Simulation summary

rigid-ion Morse (force field) predicts that anatase-type ZrO2 (remark: doubtful) has a ΔE relative to P42/nmc of 30.47 meV/atom.
DFT (LDA) gives ZrSe2 [I41/amd] (remark: doubtful: it includes the strain energy of another functional's geometry) a ΔE relative to P42/nmc of -91.01 meV/atom.
DFT (r2SCAN) gives anatase TiO2 [I41/amd] (remark: doubtful: it includes the strain energy of another functional's geometry) a ΔE relative to P42/nmc of -130.3 meV/atom.
PET-OMAD-S (machine-learned potential) predicts that ZrS2 [Pa-3] has a ΔE relative to P42/nmc of 56.99 meV/atom.
DFT (PBEsol) predicts that cubic NaBH4 [F-43m] has a ΔE relative to P42/nmc of 9.66 meV/atom.